{"compound": "rhombohedral Cs3K2AuBi2", "space_group": "R-3m", "system": "under +1.8% shear between [0001] and [11-20]", "method": "DFT (LDA)", "calculated band gap [eV]": 0.27}
{"compound": "rhombohedral cesium hexafluorobromate(V) (CsBrF6)", "space_group": "R-3m", "method": "DFT-HSE06", "calculated band gap [eV]": 5.08}
{"compound": "orthorhombic carbon dioxide (CO2)", "space_group": "Pbcn", "method": "DFT (LDA)", "calculated band gap [eV]": 6.47}
{"compound": "ZrAs2O6F2", "space_group": "P-3m1", "system": "on the lattice of ZrP2O6F2", "method": "HSE06+D3", "calculated band gap [eV]": 6.23}
{"compound": "wurtz-kesterite Ag2ZnSiS4", "system": "+3% uniaxial deformation along [010]", "method": "SCAN0", "calculated band gap [eV]": 3.84, "experiment": "unstrained Ag2ZnSiS4 (Pc): optical gap = 3.28 eV"}
{"compound": "orthorhombic Ag2In2GaSn3", "space_group": "C222", "method": "DFT-r2SCAN", "calculated band gap [eV]": 0.00}
{"compound": "trigonal VSnGe", "space_group": "P3112", "method": "PBEsol+DMFT", "calculated band gap [eV]": 0.00}
{"compound": "CeN", "space_group": "Fm-3m", "system": "+0.5% biaxial strain in the (111) plane", "method": "DFT-r2SCAN", "calculated band gap [eV]": 0.00, "experiment": "unstrained CeN (Fm-3m): band gap = 0 eV (a metal, no gap)"}
{"compound": "La2MnCo3P4", "space_group": "P-4m2", "system": "on the lattice of La2MnIr3P4", "method": "DFT-HSE06", "calculated band gap [eV]": 0.00}
{"compound": "Ba2UCdO6", "space_group": "Fm-3m", "method": "DFT-PBEsol", "calculated band gap [eV]": 1.81}
{"compound": "Ge4Sn4S2Te5Se", "space_group": "P2/m", "system": "+1.5% biaxial strain in the (001) plane", "method": "DFT-r2SCAN", "calculated band gap [eV]": 0.00}
{"compound": "Pt3CuNiAl3", "space_group": "I4mm", "system": "+2% biaxial strain in the (100) plane", "method": "mBEEF", "calculated band gap [eV]": 0.00}